{"compound": "Al6P5As", "space_group": "P3m1", "system": "+2% biaxial strain in the (0001) plane, other dimensions held", "method": "DFT (LDA)", "E_strain [meV/atom]": 10.45, "average in-plane stress (σ_xx + σ_yy)/2 (tensile > 0) [GPa]": 3.941}
{"compound": "monoclinic InAl₂GaPAs₃", "space_group": "Pm", "system": "+0.5% equibiaxial strain in (001)", "method": "DFT-PBEsol", "E_strain [meV/atom]": 0.365}
{"compound": "monoclinic SrHfNi₄Si₄ (strontium hafnium nickel silicide)", "space_group": "C2/m", "system": "+3% equibiaxial strain in (010)", "method": "MACE-MPA-0 (machine-learned potential)", "E_strain [meV/atom]": 17.04, "average in-plane stress (σ_xx + σ_yy)/2 (tensile > 0) [GPa]": 5.827}
{"compound": "rhombohedral LaAlH₆ (lanthanum aluminum hydride)", "space_group": "R-3m", "system": "-0.5% equibiaxial strain in (0001)", "method": "rSCAN", "E_strain [meV/atom]": 0.563, "average in-plane stress (σ_xx + σ_yy)/2 (tensile > 0) [GPa]": -0.870}
{"compound": "rock-salt SnTe", "space_group": "Fm-3m", "system": "+1.6% uniaxial strain along [110]", "method": "DFT (LDA)", "E_strain [meV/atom]": 1.143, "longitudinal stress in uniaxial tension (+) or compression (−) [GPa]": 0.705}
{"compound": "TiSn3S4Se4", "space_group": "Cm", "system": "+3% uniaxial strain along [100], other dimensions held", "method": "PET-OMAD-S (machine-learned potential)", "E_strain [meV/atom]": 4.757, "longitudinal stress in uniaxial tension (+) or compression (−) [GPa]": 2.073}
{"compound": "HfTi2SiO8", "space_group": "Pm", "system": "-1.5% uniaxial strain along [010]", "method": "DFT (LDA)", "E_strain [meV/atom]": 2.818, "longitudinal stress in uniaxial tension (+) or compression (−) [GPa]": -6.056}
{"compound": "orthorhombic TiSnS₄ (titanium tin sulfide)", "space_group": "Imma", "system": "-4.5% biaxial strain parallel to (001), zero out-of-plane strain", "method": "PET-OMAD-S (machine-learned potential)", "E_strain [meV/atom]": 31.12, "average in-plane stress (σ_xx + σ_yy)/2 (tensile > 0) [GPa]": -5.941}
{"compound": "AgCuIn4", "space_group": "I422", "system": "-3% biaxial strain in the (110) plane", "method": "SevenNet-l3i5 (machine-learned potential)", "E_strain [meV/atom]": 6.064, "average in-plane stress (σ_xx + σ_yy)/2 (tensile > 0) [GPa]": -1.589}
{"compound": "trigonal intermetallic NiMoAl₁₀", "space_group": "P312", "system": "-1.5% biaxial strain parallel to (0001), zero out-of-plane strain", "method": "PET-MAD-S 1.6 (machine-learned potential)", "E_strain [meV/atom]": 5.952, "average in-plane stress (σ_xx + σ_yy)/2 (tensile > 0) [GPa]": -4.636}
{"compound": "tetragonal BaCa₂PbO (barium calcium lead oxide)", "space_group": "P4/mmm", "system": "-0.5% equibiaxial strain in (100)", "method": "DFT-PBE", "E_strain [meV/atom]": 0.379, "average in-plane stress (σ_xx + σ_yy)/2 (tensile > 0) [GPa]": -0.359}
{"compound": "γ-TeO₂", "system": "+1.5% equibiaxial strain in (001)", "method": "DFT-PBE", "E_strain [meV/atom]": 0.452, "average in-plane stress (σ_xx + σ_yy)/2 (tensile > 0) [GPa]": 0.519}
{"compound": "In2GaAlSb4", "space_group": "P3m1", "system": "+1.2% biaxial strain in the (0001) plane", "method": "PET-MAD-S 1.6 (machine-learned potential)", "E_strain [meV/atom]": 2.917, "average in-plane stress (σ_xx + σ_yy)/2 (tensile > 0) [GPa]": 1.191}
{"compound": "orthorhombic HfTiO₄ (hafnium titanium oxide)", "space_group": "Pmc2₁", "system": "+0.75% equibiaxial strain in (100)", "method": "PET-OMAD-S (machine-learned potential)", "E_strain [meV/atom]": 0.754, "average in-plane stress (σ_xx + σ_yy)/2 (tensile > 0) [GPa]": 1.047}
{"compound": "monoclinic HfSSe", "space_group": "Pm", "system": "-0.5% equibiaxial strain in (001)", "method": "PBE+D3(BJ)", "E_strain [meV/atom]": 0.613, "average in-plane stress (σ_xx + σ_yy)/2 (tensile > 0) [GPa]": -0.787}
{"compound": "cubic Ti₃Sb (titanium antimonide)", "space_group": "Pm-3n", "system": "ε_[110] = -2%, uniaxial", "method": "PET-OMAD-S (machine-learned potential)", "E_strain [meV/atom]": 1.773, "longitudinal stress in uniaxial tension (+) or compression (−) [GPa]": -1.724}
{"compound": "monoclinic Ti₃PtSi₄ (titanium platinum silicide)", "space_group": "Pm", "system": "ε_[001] = -3%, uniaxial", "method": "MACE-MPA-0 (machine-learned potential)", "E_strain [meV/atom]": 2.781, "longitudinal stress in uniaxial tension (+) or compression (−) [GPa]": -2.074}
{"compound": "cubic Si₄Ge₃C", "space_group": "P-43m", "system": "+3% equibiaxial strain in (001)", "method": "PET-MAD-S 1.6 (machine-learned potential)", "E_strain [meV/atom]": 16.60, "average in-plane stress (σ_xx + σ_yy)/2 (tensile > 0) [GPa]": 4.777}
{"compound": "orthorhombic intermetallic Fe₂CoNi", "space_group": "Pmmm", "system": "+1% equibiaxial strain in (001)", "method": "PET-OMat-S (machine-learned potential)", "E_strain [meV/atom]": -3.971, "average in-plane stress (σ_xx + σ_yy)/2 (tensile > 0) [GPa]": -3.573}
{"compound": "tetragonal GeSi₃", "space_group": "P-4m2", "system": "+3% equibiaxial strain in (100)", "method": "GFN1-xTB (tight binding)", "E_strain [meV/atom]": 19.26, "average in-plane stress (σ_xx + σ_yy)/2 (tensile > 0) [GPa]": 4.324}
{"compound": "rhombohedral NiSnAs₂ (nickel tin arsenide)", "space_group": "R3m", "system": "ε_[11-20] = -2%, uniaxial", "method": "PET-OMAD-S (machine-learned potential)", "E_strain [meV/atom]": 1.281, "longitudinal stress in uniaxial tension (+) or compression (−) [GPa]": -0.929}
{"compound": "orthorhombic TiWO₅ (titanium tungsten oxide)", "space_group": "Pmn2₁", "system": "+1% equibiaxial strain in (010)", "method": "DFT-PBE", "E_strain [meV/atom]": 3.008, "average in-plane stress (σ_xx + σ_yy)/2 (tensile > 0) [GPa]": 3.539}
{"compound": "PbSnSeTe", "space_group": "P4/mmm", "system": "+3% biaxial strain in the (001) plane, other dimensions held", "method": "DFT-PBE", "E_strain [meV/atom]": 18.13, "average in-plane stress (σ_xx + σ_yy)/2 (tensile > 0) [GPa]": 2.903}
{"compound": "RuCuAl", "space_group": "F-43m", "system": "-1.5% biaxial strain in the (111) plane", "method": "RPBE", "E_strain [meV/atom]": 2.214}
{"compound": "KCuZrS3", "space_group": "Cmcm", "system": "+1% biaxial strain in the (100) plane", "method": "DFT-PBE", "E_strain [meV/atom]": 1.200, "average in-plane stress (σ_xx + σ_yy)/2 (tensile > 0) [GPa]": 0.971}
{"compound": "Sn3SiC4", "space_group": "P-43m", "system": "-2.4% biaxial strain in the (001) plane", "method": "PET-OMat-S (machine-learned potential)", "E_strain [meV/atom]": 14.17, "average in-plane stress (σ_xx + σ_yy)/2 (tensile > 0) [GPa]": -6.633}
{"compound": "cubic Ca₃PCl₃", "system": "under +1.2% shear between [110] and [001]", "method": "DFT-PBEsol", "E_strain [meV/atom]": 0.238, "shear stress component [GPa]": 0.254}
{"compound": "hexagonal intermetallic FeCo₇", "space_group": "P-6m2", "system": "+1.6% biaxial strain parallel to (0001), zero out-of-plane strain", "method": "SevenNet-l3i5 (machine-learned potential)", "E_strain [meV/atom]": 5.291, "average in-plane stress (σ_xx + σ_yy)/2 (tensile > 0) [GPa]": 5.102}
{"compound": "rhombohedral NaPO₃", "space_group": "R-3c", "system": "-3% equibiaxial strain in (0001)", "method": "SevenNet-0 (machine-learned potential)", "E_strain [meV/atom]": 5.642, "average in-plane stress (σ_xx + σ_yy)/2 (tensile > 0) [GPa]": -2.123}
{"compound": "trigonal HfZrNbN₃ (hafnium zirconium niobium nitride)", "space_group": "P3m1", "system": "ε_[0001] = +3%, uniaxial", "method": "DFT-PBEsol", "remark": "doubtful", "E_strain [meV/atom]": 10.25}
{"compound": "K2CuAs", "space_group": "Cmcm", "system": "-2.25% biaxial strain in the (001) plane", "method": "PET-OMAD-S (machine-learned potential)", "E_strain [meV/atom]": 3.682, "average in-plane stress (σ_xx + σ_yy)/2 (tensile > 0) [GPa]": -0.990}
{"compound": "zinc-blende GeC", "system": "ε_[111] = +3.6%, uniaxial", "method": "DFT (LDA)", "remark": "doubtful: it includes the strain energy of another functional's geometry", "E_strain [meV/atom]": 37.84}